DFT results

Formula & Space group & System & Theory & Remark & Result \\
\hline
HfNbSeSTe$_2$ & - & two-dimensional structure & LDA & - & theoretical bandgap 0.00 eV \\
Nb2V2CN3 & Cm & -2% uniaxial strain along [001] & PBE & - & unit-cell parameter a 10.15 angstrom; cell parameter along the b axis 3.076 angstrom; cell length c 5.185 angstrom; ρ 7.114 g/cm3; average nearest-neighbour interatomic distance 2.050 angstrom; shortest Nb nearest-neighbour distance 2.054 angstrom \\
Sr$_2$MnS$_4$ & I4/mmm, No. 139 & (001) in-plane biaxial strain of +2.4% & PBEsol & - & cell volume per atom 22.4 A^3/atom \\
In$_2$NP & P$\bar{4}$m2, No. 115 & - & PBEsol & - & cell volume per atom 20.0 A^3/atom \\
LaBiAl$_2$O$_6$ & R32, No. 155 & (0001) in-plane biaxial strain of +1.5% & PBE & - & unit-cell parameter a 5.494 angstrom; cell length c 13.05 angstrom; ρ 7.271 g/cm3; average nearest-neighbour interatomic distance 2.045 angstrom; shortest Al nearest-neighbour distance 1.939 angstrom; d$_{max}$ from Al to its first coordination shell 1.953 angstrom \\
ordered PtNiGe$_{0.5}$Si$_{1.5}$ & P4mm, No. 99 & (001) in-plane biaxial strain of -2% & r2SCAN & - & theoretical bandgap 0.00 eV \\
AuIn$_3$ & P6$_3$/mmc, No. 194 & - & RPBE+D3 & doubtful: it includes the strain energy of another functional's geometry & heat of formation -0.01 eV atom⁻¹ \\
WCS & C2/m, No. 12 & 2.5 GPa & PBE & - & density of electronic states g(E) within roughly 0.2 eV on either side of the Fermi level 0.411 states/eV per atom \\